Si5C7 in Pmm2 by DFT-PBEsol → average DOS within approximately ±0.4 eV of the Fermi level 0.110 states/eV per atom
Co3RhLa2As4 in P-4m2, substitutional scandium on the lanthanum site, 25% Sc-doped by OFR2 → average DOS within approximately ±0.4 eV of the Fermi level 0.543 states/eV per atom, spin polarization P close to the Fermi level 8.61 %, total spin moment m_s of the cell 1.461 μ_B, maximum local spin moment 0.803 μ_B
InZn2Sc3 in P4/mmm by DFT-r2SCAN → average DOS within approximately ±0.4 eV of the Fermi level 0.662 states/eV per atom
Y3LaAs4 in Cmmm, neutral lanthanum self-interstitial, 32-site supercell by DFT-HSE06 → average DOS within approximately ±0.4 eV of the Fermi level 0.196 states/eV per atom
Au2Ti in I4/mmm, substitutional tungsten on the titanium site, substitution level 1/9 by WC → average DOS within approximately ±0.4 eV of the Fermi level 0.746 states/eV per atom, spin polarization P close to the Fermi level 20.47 %, total spin moment m_s of the cell 2.959 μ_B, maximum local spin moment 0.380 μ_B
Al5Co4Nb in P4/mmm by mBEEF → average DOS within approximately ±0.4 eV of the Fermi level 0.480 states/eV per atom
B2 AlFe, substitutional palladium on the aluminum site, substitution level 1/16 by DFT-PBEsol → average DOS within approximately ±0.4 eV of the Fermi level 1.190 states/eV per atom, spin polarization P close to the Fermi level -50.43 %, total spin moment m_s of the cell 9.993 μ_B, maximum local spin moment 0.753 μ_B
Nb2TaSe3 in R32 by DFT-PBEsol → average DOS within approximately ±0.4 eV of the Fermi level 0.679 states/eV per atom, Voigt–Reuss–Hill shear modulus 84.12 GPa, Young's modulus E in the Hill approximation 216.8 GPa, ω_max(Γ) of the simulation cell 269.6 cm^-1, Poisson's ratio ν_H in the Hill approximation 0.289, polycrystalline longitudinal sound velocity 5.405 km s⁻¹
In3Ag5 in P3m1, neutral silver-site vacancy (site 1 of 5), 32-site supercell by r²SCAN+rVV10 → average DOS within approximately ±0.4 eV of the Fermi level 0.315 states/eV per atom
Zr3Ti4NiSi8 in Pm, neutral Si vacancy (site 4 of 8), 32-atom cell by DFT-r2SCAN → average DOS within approximately ±0.4 eV of the Fermi level 0.561 states/eV per atom
Ni3Pt2Fe2 in C2/m by DFT-HSE06 (remark: doubtful: the run may have ended in a false, metastable or unconverged electronic or spin state) → average DOS within approximately ±0.4 eV of the Fermi level 0.497 states/eV per atom, spin polarization P close to the Fermi level -48.71 %, maximum local spin moment 3.339 μ_B
PtRu6Ta5 in C2/m, neutral ruthenium-site vacancy (next to 1 Pt, 5 Ru and 7 Ta), 24-site supercell by DFT-HSE06 → average DOS within approximately ±0.4 eV of the Fermi level 0.363 states/eV per atom
Ir7Ta in Fm-3m, neutral hydrogen interstitial, 32-site supercell by DFT-HSE06 → average DOS within approximately ±0.4 eV of the Fermi level 0.540 states/eV per atom
tetragonal Pt2Si, substitutional copper on the silicon site, substitution level 1/8 by r²SCAN-L (remark: doubtful: the cell's symmetry or starting geometry may have kept it from a lower structure) → average DOS within approximately ±0.4 eV of the Fermi level 0.288 states/eV per atom
Mo2NbSe2Te4 in P3m1, substitutional antimony on the tellurium site (site 3 of 4), substitution level 1/16 by DFT-r2SCAN (remark: doubtful: the cells may differ in a second way, such as a distortion that only some of them made, so their differences needn't come from the stated change) → average DOS within approximately ±0.4 eV of the Fermi level 0.527 states/eV per atom
ZrSc3O in Cm, neutral zirconium-site vacancy (12-fold site), 30-site supercell by r²SCAN+SOC → average DOS within approximately ±0.4 eV of the Fermi level 1.017 states/eV per atom
SnGe5 in Pmm2, neutral germanium-on-tin antisite defect, 24-site supercell by DFT-HSE06 → average DOS within approximately ±0.4 eV of the Fermi level 0.024 states/eV per atom
ordered W1.5Mo1.5Pt in P-4m2 by DFT-r2SCAN → average DOS within approximately ±0.4 eV of the Fermi level 0.744 states/eV per atom
CsCl-type TlLa, neutral lanthanum-site vacancy, 32-site supercell by DFT-PBEsol → average DOS within approximately ±0.4 eV of the Fermi level 0.906 states/eV per atom
YGe in Pnma, substitutional indium on the germanium site, substitution level 1/16 by DFT-HSE06 → average DOS within approximately ±0.4 eV of the Fermi level 0.386 states/eV per atom
PdPt2Y in P4/mmm, substitutional aluminum on the platinum site, substitution level 1/16 by r²SCAN+rVV10 → average DOS within approximately ±0.4 eV of the Fermi level 0.426 states/eV per atom
Ag3La5 in P4/mmm, substitutional hafnium on the lanthanum site (next to 8 Ag and 6 La), substitution level 1/20 by HISS → average DOS within approximately ±0.4 eV of the Fermi level 0.941 states/eV per atom
Cu6TaTi2 in P6/mmm, substitutional lithium on the copper site, 5.56% Li-doped by DFT-HSE06 → average DOS within approximately ±0.4 eV of the Fermi level 0.456 states/eV per atom
Sn4PdRhCa2 in Amm2, substitutional silver on the rhodium site, substitution level 1/4 by BEEF-vdW → average DOS within approximately ±0.4 eV of the Fermi level 0.382 states/eV per atom